Simulation summary

## adsorbate-free Ta(110) surface, ordered monolayer of the amine C6H7N (R-NH2 → RNH2*, R = phenyl), 5.21 molecules per square nanometre, with 2 in the computational cell
optB88-vdW on rev-vdW-DF2 geometries results
remark: this kind of calculation missed its lab check; such changes were mostly too negative; noisy by about 0.05 eV; not every molecule is bonded to the surface
change in work function on coating: -1.41 eV

## clean rutile TiO2 (110) surface, ordered monolayer of the carboxylic acid C7HF5O2 (R-COOH → RCOO* + H*, R = pentafluorophenyl, H* on a surface anion), 2.09 molecules per square nanometre, with 2 in the computational cell
BEEF-vdW on rev-vdW-DF2 geometries results
remark: this kind of calculation missed its lab check; sensitive to the slab's thickness; such changes were mostly too negative
change in work function on coating (the step in the vacuum level, with no band bending): -0.47 eV

## adsorbate-free Pt(111) surface, ordered monolayer of the carboxylic acid C5H10O2 (R-COOH → RCOO* + ½ H2, R = butyl), 3.75 molecules per square nanometre, with 1 in the computational cell
optB88-vdW on rev-vdW-DF2 geometries results
remark: this kind of calculation missed its lab check; such changes were mostly too negative; noisy by about 0.05 eV
change in work function on coating: -1.56 eV

## adsorbate-free Ir(111) surface, ordered monolayer of the amine C6H7N (R-NH2 → RNH2*, R = phenyl), 3.93 molecules per square nanometre, with 2 in the computational cell
r2SCAN+rVV10 on rev-vdW-DF2 geometries results
remark: this kind of calculation missed its lab check; such changes were mostly too negative
change in work function on coating: -2.69 eV